First-principles data

| crystal | symmetry | case | functional | remark | result |
|---|---|---|---|---|---|
| ZrSn3S8 | P3m1 | - | SCAN+rVV10 | doubtful: it includes the strain energy of another functional's geometry | formation enthalpy -0.84 eV/atom |
| monoclinic ordered K0.5Na0.5TlO(010) | Cm | 5.3 Å thick layer | SOGGA | doubtful: it includes the strain energy of another functional's geometry | surface formation energy 0.40 J/m² |
| orthorhombic Ti3TaGe2Si6 | C222 | neutral Si on the Ge site, 24-atom host supercell, chemical potentials taken from the elemental phases | vdW-DF-cx | doubtful: it includes the strain energy of another functional's geometry | defect formation energy -0.37 eV |
| double perovskite Cs2AgAuCl6(100) | I4/mmm | 3.6 Å thick layer | PBEsol | - | ionization energy 6.21 eV |
| tetragonal Nb2Pt9Au | P4/mmm | - | TM | - | density of electronic states g(E) within roughly 0.4 eV on either side of the Fermi level 0.500 states/eV per atom |
| hexagonal rubidium nickel tribromide | P63/mmc | neutral vacancy on the Ni sublattice, 30-atom supercell | SCAN+rVV10 | not the ground state | total magnetization of the cell 8 Bohr magnetons; maximum site-projected spin moment 1.502 Bohr magnetons |
| monoclinic KH3O2 | P21/c | Cs substituting for K, substituted fraction x = 1/8 | r2SCAN | - | length of lattice vector a 5.867 angstrom; cell length b 5.828 angstrom; c lattice constant 7.953 angstrom; ⟨d⟩ from the doped site to its 18 NNs 3.062 angstrom; ΔV/V (per-atom volumes) 4.091 % |
| monoclinic RuPS(100) | P21/c | 10.7 Å thick layer | rev-vdW-DF2 | - | electron affinity (EA) 5.00 eV |
| RhPdAs | - | (10-10) surface slab, thickness t ≈ 11 Å (ordered-cell indices) | SOGGA | - | density of electronic states g(E) within roughly 0.2 eV on either side of the Fermi level 0.409 states/eV per atom |
| cubic TaCoNiAl(110) | F-43m | 8.3 Å thick layer | PBEsol | - | surface formation energy 2.22 J/m² |
| MnP-type iridium monosilicide(010) | Pnma | 8.1 Å thick layer | HSE06 | - | density of electronic states g(E) within roughly 0.2 eV on either side of the Fermi level 0.317 states/eV per atom |
| orthorhombic Ti3MoPt | Cmcm | - | HSE06 | - | calculated E_gap 0.00 eV |
| Mg14NiSn | Amm2 | - | r2SCAN+rVV10 | - | density of electronic states g(E) within roughly 0.4 eV on either side of the Fermi level 0.371 states/eV per atom |
| rhombohedral SrNiSi2(10-10) | R-3m | 4.5 Å thick layer | r2SCAN | - | surface formation energy 1.16 J/m² |
| Hf8InGaAl2N4 | Imm2 | - | PBEsol | - | mean atomic volume 15.5 Å3/atom |
| VIr3 | P63/mmc | (0001) surface, 4.3 Å film | r2SCAN+SOC | - | E_vac − E_F 5.07 eV |
| tetragonal Ca2HfPt4Ga3 | P-4m2 | neutral Hf on the Pt site (site 1 of 3), 30-atom supercell | r2SCAN+SOC | - | density of electronic states g(E) within roughly 0.4 eV on either side of the Fermi level 0.517 states/eV per atom |
| tetragonal Ti4CuAl | P4/mmm | neutral vacancy on the Ti sublattice (next to 4 Al and 8 Ti), 24-atom host supercell, chemical potentials taken from the elemental phases | BEEF-vdW | - | defect formation energy 2.33 eV |
| tetragonal CaAgAsO4(100) | I-4 | 8.4 Å thick layer | r2SCAN | - | calculated min. direct gap 2.345 eV |
| trigonal Fe3Co2Ni | P3m1 | - | PET-OMat-S (machine-learned potential) | not the ground state | K_0 133 GPa |
| tetragonal PdTeI(001) | P42/mmc | 5.6 Å thick layer | r2SCAN+SOC | - | E_vac − E_F 4.99 eV |
| Sc4CSn2 | I4/mmm | - | PBEsol | - | elastic constant C44 23.84 GPa; VRH Poisson's ratio 0.266; longitudinal acoustic velocity (polycrystalline average) 5.466 km s⁻¹; v_t (polycrystal) 3.086 km s⁻¹; Debye temperature Θ_D from the average sound velocity 373.1 K |
| orthorhombic Ni2Pt2Al5Si3 | Fmm2 | - | PBEsol | - | mean atomic volume 15.2 Å3/atom |
| orthorhombic Mg5La6Ag | Cmmm | neutral vacancy on the La sublattice (14-fold site), 36-atom host supercell, chemical potentials taken from the elemental phases | r2SCAN | - | defect formation energy 1.92 eV |